Calculated properties

ZnNi6Ti (P-6m2, #187)
functional: rev-vdW-DF2
DOS near E_F (about ±0.2 eV): 1.063 states/eV per atom
spin polarisation in the vicinity of the Fermi level: -19.71 %
maximum spin magnetic moment on a single atom: 0.092 μ_B

C4H9N7 (P2_1/m, #11), at 6 GPa
functional: HSEsol
theoretical electronic band gap: 5.85 eV

Ag2InBi2 (P21/m)
functional: PBEsol
volume per atom: 25.0 Å³ per atom

Sn2Nb (Fddd, #70)
functional: PBEsol
elastic Debye temperature θ_D: 300.3 K